Simulation summary

Ac<sub>2</sub>Te<sub>3</sub>S<sub>2</sub> (Cmcm, #63), wavelength: 633, thickness: 10 by DFT-r2SCAN => smallest eigenvalue of the plasma frequency tensor 0.01 eV, E<sub>p</sub>,mid/E<sub>p</sub>,max of the three principal plasma energies 0.99, reflectance (633 nm) 67 %, plasmonic figure of merit −ε′/ε″ at 633 nm 2.24, L* colour parameter 83, a* -6
Ca<sub>2</sub>Y<sub>6</sub>SbSe<sub>7</sub> (Fm-3m, #225), wavelength: 555, thickness: 200 by DFT-PBEsol => smallest eigenvalue of the plasma frequency tensor 3.39 eV, E<sub>p</sub>,mid/E<sub>p</sub>,max of the three principal plasma energies 1, reflectance (555 nm) 17 %, plasmonic figure of merit −ε′/ε″ at 555 nm 0.00, L* colour parameter 48, a* -1
Zn<sub>4</sub>AlO<sub>5</sub> (I-4, #82) by DFT-r2SCAN => smallest eigenvalue of the plasma frequency tensor 3.43 eV, E<sub>p</sub>,mid/E<sub>p</sub>,max of the three principal plasma energies 0.93, flat-surface absorptance averaged over the solar spectrum 46 %, luminous transmittance in daylight (10 nm film) 98 %, plasmonic figure of merit −ε′/ε″ at 633 nm 0.64, reflectance (633 nm) 43 %
Zr6Al5C9 (P63/mmc) by r²SCAN+rVV10 => smallest eigenvalue of the plasma frequency tensor 0.35 eV, E<sub>p</sub>,mid/E<sub>p</sub>,max of the three principal plasma energies 1, flat-surface absorptance averaged over the solar spectrum 57 %, luminous transmittance in daylight (10 nm film) 54 %, plasmonic figure of merit −ε′/ε″ at 633 nm 0.15, reflectance (633 nm) 44 %
CsBa<sub>7</sub>Ta<sub>4</sub>Nb<sub>4</sub>O<sub>24</sub> (P4mm, #99) by DFT-r2SCAN => smallest eigenvalue of the plasma frequency tensor 3.48 eV, E<sub>p</sub>,mid/E<sub>p</sub>,max of the three principal plasma energies 1, flat-surface absorptance averaged over the solar spectrum 44 %, luminous transmittance in daylight (10 nm film) 97 %, plasmonic figure of merit −ε′/ε″ at 633 nm 1.91, reflectance (633 nm) 62 %
LuSc6Se8 (Fm-3m) by DFT-r2SCAN => smallest eigenvalue of the plasma frequency tensor 4.23 eV, E<sub>p</sub>,mid/E<sub>p</sub>,max of the three principal plasma energies 1, flat-surface absorptance averaged over the solar spectrum 51 %, luminous transmittance in daylight (10 nm film) 91 %, plasmonic figure of merit −ε′/ε″ at 633 nm 0.00, reflectance (633 nm) 14 %
Sc3O4 (Fd-3m) by DFT-r2SCAN => smallest eigenvalue of the plasma frequency tensor 2.84 eV, E<sub>p</sub>,mid/E<sub>p</sub>,max of the three principal plasma energies 1, flat-surface absorptance averaged over the solar spectrum 62 %, luminous transmittance in daylight (10 nm film) 96 %, plasmonic figure of merit −ε′/ε″ at 633 nm 0.03, reflectance (633 nm) 19 %
BiHg2TaO3F3 (Pc) by r²SCAN+rVV10 => smallest eigenvalue of the plasma frequency tensor 0.06 eV, E<sub>p</sub>,mid/E<sub>p</sub>,max of the three principal plasma energies 0.58, flat-surface absorptance averaged over the solar spectrum 63 %, luminous transmittance in daylight (10 nm film) 73 %, plasmonic figure of merit −ε′/ε″ at 633 nm 0.00, reflectance (633 nm) 39 %
Ga<sub>7</sub>Hf<sub>8</sub>N<sub>8</sub>S<sub>2</sub>Cl<sub>4</sub> (P-3, #147), wavelength: 633, thickness: 10 by r²SCAN+rVV10 => smallest eigenvalue of the plasma frequency tensor 0.05 eV, E<sub>p</sub>,mid/E<sub>p</sub>,max of the three principal plasma energies 1, optical transmission window width above the lowest-energy plasmon 0.45 eV, reflectance (633 nm) 70 %, plasmonic figure of merit −ε′/ε″ at 633 nm 1.83, L* colour parameter 86
MgHf<sub>3</sub>N<sub>4</sub> (P6<sub>3</sub>/mmc, #194), wavelength: 633, thickness: 10 by DFT-r2SCAN => smallest eigenvalue of the plasma frequency tensor 1.63 eV, E<sub>p</sub>,mid/E<sub>p</sub>,max of the three principal plasma energies 1, reflectance (633 nm) 59 %, plasmonic figure of merit −ε′/ε″ at 633 nm 0.00, L* colour parameter 82, a* -3
Ca<sub>3</sub>NdO<sub>4</sub> (R-3m, #166) by DFT-r2SCAN => smallest eigenvalue of the plasma frequency tensor 0.20 eV, E<sub>p</sub>,mid/E<sub>p</sub>,max of the three principal plasma energies 1, flat-surface absorptance averaged over the solar spectrum 57 %, luminous transmittance in daylight (10 nm film) 66 %, plasmonic figure of merit −ε′/ε″ at 633 nm 0.00, reflectance (633 nm) 23 %
Rb<sub>3</sub>Cu<sub>5</sub>Se<sub>5</sub> (P4/nmm, #129) by r²SCAN+rVV10 => smallest eigenvalue of the plasma frequency tensor 0.26 eV, E<sub>p</sub>,mid/E<sub>p</sub>,max of the three principal plasma energies 1, flat-surface absorptance averaged over the solar spectrum 73 %, luminous transmittance in daylight (10 nm film) 72 %, plasmonic figure of merit −ε′/ε″ at 633 nm 0.00, reflectance (633 nm) 19 %
Pr2AlGe4 (Pnma), wavelength: 633, thickness: 10 by DFT-PBEsol => smallest eigenvalue of the plasma frequency tensor 2.68 eV, E<sub>p</sub>,mid/E<sub>p</sub>,max of the three principal plasma energies 0.99, reflectance (633 nm) 59 %, plasmonic figure of merit −ε′/ε″ at 633 nm 0.09, L* colour parameter 81, a* 0.00
Sc2NF2 (P-3m1) by DFT-r2SCAN => smallest eigenvalue of the plasma frequency tensor 0.37 eV, E<sub>p</sub>,mid/E<sub>p</sub>,max of the three principal plasma energies 1, flat-surface absorptance averaged over the solar spectrum 48 %, luminous transmittance in daylight (10 nm film) 73 %, plasmonic figure of merit −ε′/ε″ at 633 nm 0.00, reflectance (633 nm) 59 %
MgZr<sub>2</sub>N<sub>3</sub> (C2/m, #12) by DFT-r2SCAN => smallest eigenvalue of the plasma frequency tensor 4.75 eV, E<sub>p</sub>,mid/E<sub>p</sub>,max of the three principal plasma energies 0.95, flat-surface absorptance averaged over the solar spectrum 51 %, luminous transmittance in daylight (200 nm film) 13 %, plasmonic figure of merit −ε′/ε″ at 555 nm 0.00, reflectance (555 nm) 8 %
LiAuSn (P6<sub>3</sub>/mmc, #194) by DFT-r2SCAN => smallest eigenvalue of the plasma frequency tensor 5.64 eV, E<sub>p</sub>,mid/E<sub>p</sub>,max of the three principal plasma energies 0.71